Computed values

We ran binary-encounter-Bethe (BEB) theory on G0W0 levels//ωB97X-D3(BJ) on gaseous Ta(NtBu)(NMe2) (name: (tert-butylimido)(dimethylamido)tantalum) (remark: not checked against measurements) and found that its maximum total ionisation cross section by electron impact is 29.5 Å² and its electron impact energy at maximum σ_ion is 68 eV.
When XeF2 adsorbed on Si(100)-(2×1) with one NH2 and one H per dimer, all NH2 on the same side of the row (coverage 0.85 per nm², reacted: split into Xe (unbound) and 2 × F (on Si), 2 Xe-F bonds opened) is calculated with ωB97M-V//r2SCAN+rVV10 (remark: not checked against measurements; other products may be lower), the reactive adsorption energy from the gas (negative if exothermic) is -7.44 eV.
When a vacuum-separated HfO2 (001) slab containing 6 cation planes and constructed from the non-centrosymmetric orthorhombic structure (space group Pca2_1) (polar axis c, with 1 HF taken up on each face per 26 Å² cell, faces named by its polarization as cut) is calculated with r2SCAN on r2SCAN+rVV10 geometries (remark: not checked against measurements; the film left that phase as it relaxed, and what it became depends on the search; sensitive to the arrangement of H), the ΔE_vac (P+ surface minus P− surface) is -0.25 eV.
When the band of the N-C stretch of CH2 bonded to C and N (mixed with the N-C stretch of CH3 bonded to N; one mode per cell) at the reacting site after the step (O)2Hf(NEtMe)2* + H2O → (O)2Hf(NEtMe)(OH)* + HNEtMe (earlier: Hf(NEtMe)4 binds at O-H and loses NEtMe as HNEtMe, then the grafted group loses NEtMe as HNEtMe to another O-H) on OH-terminated amorphous SiO2 (4.1 OH nm⁻²) (1.5 nm² cell) is calculated with DFT (PBEsol) (remark: one small patch, and a learned potential made the glass; the product may have lower forms), the mean bond length ⟨r⟩ of the stretching bonds is 1.461 Å.
We ran LC-ωPBE-D3(BJ)/SMD//B3LYP-D4 on Si–Si scission by OH⁻(aq) at SiH-Si in a Si(111) cluster model (corner site, H-terminated Si10 cage) (3 further explicit waters, etchant at 1 mol/L, associative path) (remark: this method missed its lab check) and found that its maximum Gibbs energy rise from the reactants or any minimum to a later transition state at 25 °C is 76.2 kJ/mol and its common logarithm of the transition-state theory (TST) rate per bond per second in 1 molar etchant at 25 °C is -0.6.
When the bimolecular surface reaction of Zn(C2H5)2Cl and WO2Cl adsorbates to WO2(C2H5)Cl and Zn(C2H5)Cl adsorbates on the (110) face of tungsten is calculated with optB88-vdW//rev-vdW-DF2 (remark: the same calculation in rev-vdW-DF2 missed its lab check; a bond is so stretched that an adsorbate may be little more than its pieces; the barrier may be far too high, as the path may not begin at the reactant's lowest pose; the path may not begin at the reactant's pose; only an estimate, as no saddle converged; a reactant or product has no intact minimum), the activation energy relative to the separately adsorbed reactants is 0.27 eV.
We ran HSE06 on r2SCAN geometries on a Zn atom (bonded to 4 O; 2.51 Å from the defect) at interstitial H (charge +1; as a hydroxyl; nearest metals Zn at 2.4 Å, Zn at 2.5 Å, In at 2.6 Å, Ga at 2.6 Å and Ga at 2.8 Å) in amorphous In-Ga-Zn oxide (In:Ga:Zn = 4:1:1) (remark: such values missed their lab check; a learned potential made the glass) and found that its QCC C_Q for Zn-67 is 11.0 MHz.
We ran r2SCAN+rVV10 on rearranged a-Si3N4 with F and NH, loaded with 0.9 adsorbed HF per nm² (1.16 nm² cell) (remark: a rebuilt layer, which a real surface needn't reach; from a provisional projection; one patch of a glass that a learned potential made) and found that its H-N ICOHP (avg.), added H attached to 1 N is -9.21 eV and its mean ICOBI per H–N bond, added H with 1 N neighbors is 0.85.
We ran r2SCAN meta-GGA on a Rh atom occupying a Hf lattice site (RhHf) in HfZrO4 [Pc] (net spin 1 μB at charge -2 and 0 μB at charge -3, in a metastable form at charge -2) (remark: the host also self-traps holes; such values missed their lab check) and found that its emission bandwidth at 0 K for hole capture by a center of charge -3 is 0.49 eV.
When one Ne atom on free-standing graphene with a 16-atom hole (four rings, fused as in pyrene) whose 10 rim atoms are replaced by O (in its physisorption well) is calculated with r2SCAN+rVV10, the distance from the midplane of the sheet is 0.85 Å, the lateral distance from the defect center is 1.83 Å, the QTAIM charge of Ne is -0.01 e, the minimum interatomic distance d_min between guest neon and the sheet's oxygen is 3.12 Å, the maximum atomic displacement in the sheet is 0.00 Å and the total spin moment Ms is 0.00 μ_B.
When diffusion of Bi through the fcc Ir lattice is calculated with r2SCAN meta-GGA (remark: this method missed its lab check), the diffusion activation energy Q, including any defect formation is 3.49 eV.
We ran ωB97M-V/SMD//B3LYP-D4 on the aqueous cleavage of the Si-Ge bond of Si(OH)3-GeH3 (a cluster model of SiGe) by HF2⁻ with NH4⁺ (3 further explicit waters, etchant at 1 mol/L, its parts already together, associative path) (remark: this method missed its lab check) and found that its Gibbs free energy of the reactant complex relative to the separated reactants at 25 °C is 10.1 kJ/mol, its free energy of the Si–F bond-forming transition state TS1 relative to the isolated reactants at 25 °C is 41.5 kJ/mol, its ΔG(INT1, adduct) at 25 °C relative to separated reactants is 33.5 kJ/mol, its ΔG‡(TS2) with respect to the separated reactants for Si–Ge bond scission at 25 °C is 39.5 kJ/mol, its relative Gibbs energy ΔG of INT2 (bond cleaved, incoming group bound to the central atom, 25 °C, separated reactants as zero) is 20.3 kJ/mol and its TS3 Gibbs energy vs. free reactants (2 H transfers, 25 °C) is 31.8 kJ/mol.
When a Fe atom occupying an Al lattice site (FeAl) in luzonite-type Ga3AlAs4 (an ordered alloy) is calculated with r2SCAN with HSE06 band edges (remark: this method missed its lab check on levels), the zero-phonon line (ZPL) for electron capture at q = 0 is 0.86 eV, the lattice reorganization energy λ (e⁻ capture, initial q = 0) is 0.09 eV and the luminescence band width at 300 K for capture of an electron by the defect with charge 0 is 0.16 eV.
When an O atom (bonded to 1 In and 2 Ga; 3.85 Å from the defect) at an O vacancy holding one H (charge +1; as H on metal; the missing O was bonded to 1 In and 2 Ga; nearest metals Ga at 1.8 Å, Ga at 2.0 Å, In at 2.6 Å, In at 3.3 Å and In at 3.3 Å) in a-InGaO (In:Ga = 2:1) is calculated with r2SCAN meta-GGA (remark: not checked against measurements; a learned potential made the glass; without the cell's charged background, about 0.2 eV higher per unit of positive charge; with the core hole its sign may differ), the initial-state O 1s core-level binding energy shift relative to the O average in the defect-free film is -0.01 eV and the initial-state ΔBE(O 1s) vs. the same atom without the defect is -0.02 eV.
We ran DD-PBE0 on HSE06 geometries on Co on Si's site in Si2N2O [Cmc21] (charge -2, spin 3/2, about C1 symmetry, nucleus: Co with 1 O at 1.87 Å and 3 N at 1.95 to 1.96 Å, part of the defect and with the most spin) and found that its Voronoi spin population of the atom is 2.697 electrons.
When distorted cubic TaN(100), bare, with adsorbed SnCl4 (coverage 0.65 per nm², intact) is calculated with r2SCAN+rVV10 (remark: partly dissociated, with a bond stretched by over 18%; the thin slab distorts; the surface is metastable, as it has a lower form; at best metastable, as a reacted form is lower in r2SCAN+rVV10), the Bader charge on the adsorbate (net, positive for electron loss) is -1.44 e and the Φ(with adsorbate) − Φ(without adsorbate) is 0.72 eV.
We ran HISS on antisite S on the Zn sublattice (SZn) in zinc blende ZnS (net spin 1 μB at charge +1 and 0 μB at charge 0) (remark: other motions may carry the capture; the carrier changes its orbital on the way; such barriers missed their lab check, and real ones can be far lower) and found that its ΔEb for e⁻ capture (Marcus), initial charge state +1 is 2.22 eV.
We ran r2SCAN meta-GGA on zinc blende AlN co-doped with 8.33% Li and 16.7% Si on the cation sites (stress-free, one quasi-random Al36Si8Li4N48 cell) (remark: not checked against measurements) and found that its a lattice parameter is 4.346 Å.
We ran optB88-vdW//rev-vdW-DF2 on the reaction RhCl(CO)2* → Rh(CO)2* + Cl* on Al/Rh-terminated RhAl(110) precovered with 15.8 Rh per nm² (1.01 nm² cell) (remark: the same calculation in rev-vdW-DF2 missed its lab check on clean surfaces' barriers) and found that its transition-state energy relative to the gas-phase reactant is -3.89 eV.
When polar orthorhombic (Pca21) HfO2 with La on 6.25% of the cation sites and V on 6.25% of the cation sites (stress-free, one quasi-random Hf28La2V2O64 cell, uniform polarization reversal with the polar and spacer layers swapping roles) is calculated with r2SCAN+rVV10 (remark: not checked against measurements; another path to the same state is lower), the ΔEsw (switching barrier) is 43.4 meV per formula unit.
When the Ga primary knock-on atom (PKA) in cubic GaP [F-43m] (bonded to 4 P, 144-atom cell at 0 K, kicked along [1 1 0.17], 28° from pointing at a bonded neighbour, on a line that passes 0.5 Å from the Ga atom 3.8 Å ahead, one trajectory after a recoil of 35.7 eV) is calculated with PBEsol on r2SCAN geometries (remark: not checked against measurements), the max. PE over trajectory frames (perfect lattice taken as zero) is 23.78 eV.
When a gain peak (mostly the C-H stretch of CH bonded to two C and Ru) in the infrared difference spectrum (after less before, reacting groups only, field normal to the surface, 20 cm-1 line width) of the step Cu(acac)2 → Cu(acac)* + acac* on bare Ru(0001) surface (1.0 nm² cell) is calculated with r2SCAN+rVV10 (remark: such values missed their lab check in r2SCAN+rVV10; the product may have lower forms), the ν̃_harm is 3150 cm-1.
We ran r2SCAN+rVV10 on WF6 on GaN(10-10) capped by one F per surface Ga and one H per surface N (coverage 1.01 per nm², intact) and found that its Bader charge on the adsorbate (net, positive for electron loss) is -0.01 e and its adsorption-induced change in vacuum level, ΔE_vac is -0.34 eV.
We ran r2SCAN meta-GGA on an In atom (bonded to 5 O; to 6 O without the defect; 2.68 Å from the defect) at an O vacancy (charge +2; the missing O was bonded to 2 In and 2 Zn; nearest metals Zn at 2.2 Å, In at 2.5 Å, Zn at 2.6 Å, In at 2.7 Å and Zn at 3.6 Å) in amorphous mixed oxide of indium, gallium and zinc in the atomic proportions 3:1:1 (remark: such values missed their lab check, which had only other elements; a learned potential made the glass) and found that its ¹¹⁵In nuclear quadrupole coupling constant (C_Q) is 174 MHz and its asymmetry parameter η of the electric field gradient tensor is 0.43.
We ran harmonic transition-state theory on rev-vdW-DF2 on SiH3Cl* → SiH2Cl* + H* on TaSi2(10-12), Si-terminated, 3.9 N(CH3)2 nm⁻² precoverage (1.53 nm² cell) (remark: this method missed its lab check on clean surfaces' barriers; the saddle has no imaginary mode on a rigid slab; the layer rearranges into a higher form than its reference, and a lower one may exist; any barrier to entering the layer is left out) and found that its log10 of the reactive sticking probability at 300 °C, assuming no blocking by the layer is -2.3.
When an In atom (bonded to 6 O at 2.15 to 2.28 Å) in amorphous mixed oxide of indium, gallium and zinc in the atomic proportions 1:3:6 (defect-free, quenched sample 5) is calculated with HSE06 on r2SCAN geometries (remark: such values missed their lab check, which had only other elements; a learned potential made the glass), the ¹¹⁵In nuclear quadrupole coupling constant (C_Q) is 122 MHz.
When the reaction Si-Si + NH3 → Si-NH2 + H-Si of one molecule with one Si-Si bond in amorphous SiOₓ with x = 1.75 (modelled as Si40O70) (at one 2.35 Å bond picked as typical, with the attacked Si bonded to 3 O and 1 Si, and the leaving Si to 3 O and 1 Si at angles of 102°, 103° and 132° to the bond) is calculated with r2SCAN on r2SCAN+rVV10 geometries (remark: not checked against measurements; the glass is a bond-switching model), the insertion energy of the intact molecule from the gas phase to a site beside the bond in the empty glass is -0.33 eV.
We ran r2SCAN ΔSCF on HSE06 geometries on an O atom (bonded to 3 Zr at 2.02 to 2.12 Å; 2.8 Å from the defect's centre; 5.6 Å into the amorphous Hf0.5Zr0.5O2 from the interface) at interstitial H (charge -1; 3.0 Å into the amorphous Hf0.5Zr0.5O2 from the interface) in a stack of amorphous Hf0.5Zr0.5O2 on amorphous SiO2 (remark: atoms' shifts narrowly missed their lab check; one small model of the interface) and found that its O 1s CLS vs. the same atom with the defect absent is -0.17 eV.
When a substitutional Pt impurity (PtGe) in diamond-cubic Ge [Fd-3m] (at the measured lattice, charge +1, spin 1/2, about C3v symmetry) is calculated with DD-PBE0 on HSE06 geometries (remark: sensitive to the k-mesh), the combined contribution of all germanium atoms to the net spin magnetisation is 0.79 electrons and the combined contribution of all platinum atoms to the net spin magnetisation is 0.22 electrons.
When the reaction Al(Me-amd)* → Al* + Me-amd* on Al/Cu-terminated θ-CuAl2(101) (Me-amd: N,N'-dimethylacetamidinate) is calculated with r2SCAN+rVV10//rev-vdW-DF2 (remark: this method puts whole depositions too far uphill), the ΔE of reaction with adsorbates at infinite separation is 0.32 eV.
We ran r2SCAN+rVV10 on zinc blende AlN co-doped with 8.33% In and 8.33% La on the cation sites (stress-free, one quasi-random Al40In4La4N48 cell) (remark: the same calculation in HSE06 missed its lab check) and found that its calculated electronic band gap (counting any defect levels) is 2.71 eV.
We ran ωB97X-D3(BJ) on the gas-phase protolysis InCp + CH3C(O)OH → In(CH3C(O)O) + CpH and found that its ΔS‡(298 K, 1 bar) relative to separated reactants on the singlet surface is -149.1 J/(mol K) and its ΔE_ZPE (singlet TS minus separated reactants) is -12.4 kJ/mol.